DFT results

Calculations on the chlorine–oxygen complex (Cl_S–O_S) in 2H-MoS2 (2H polytype, at the measured lattice, charge +1, atom: Mo with 1 O at 2.05 Å, 4 S at 2.39 Å and 1 Cl at 2.48 Å, 2.1 Å from the defect) with r2SCAN ΔSCF (remark: such values missed their lab check, which had only other elements) yield a Mo 3d core-electron binding energy shift (ΔCEBE) relative to the pristine lattice of 0.84 eV, an initial-state term of ΔEB(Mo 3d) (defective minus perfect crystal) of 0.89 eV and a final-state contribution to the Mo 3d core-level shift relative to the perfect crystal of -0.05 eV.
Calculations on a Mo atom (bonded to 2 O at 2.06 to 2.23 Å and 7 Mo at 2.60 to 3.25 Å; 2.9 Å from the defect's centre; in the electrode's outer plane) at a Mo vacancy (0.3 Å outside the electrode's outer plane) in a stack of amorphous Al2O3 between Mo(110) electrodes with 6.2 more O per nm² with r2SCAN ΔSCF (remark: atoms' shifts narrowly missed their lab check; one small model of the interface; the stack has a lower, rebuilt form) yield a ΔEB(Mo 3d) relative to the same atom in the defect-free system of -0.13 eV.
With PBEsol ΔSCF on r2SCAN geometries, we obtain for a Mo atom (bonded to 10 Mo at 2.58 to 3.21 Å and 2 Hf at 3.18 to 3.65 Å; 2.0 Å from the defect's centre; in the electrode's outer plane) at an O vacancy (1.9 Å into the monoclinic HfO2(010) from the electrode's outer plane) in a stack of monoclinic-phase HfO2(010) capacitor with Mo(110) electrodes and 5.6 excess O atoms per nm² (remark: atoms' shifts narrowly missed their lab check; one small model of the interface) a ΔEB(Mo 3d) relative to the same atom in the defect-free system of -0.28 eV, an initial-state Mo 3d binding energy shift relative to the same atom in the defect-free structure of -0.31 eV and a final-state relaxation contribution to the Mo 3d BE shift vs. the same atom with no defect of 0.03 eV.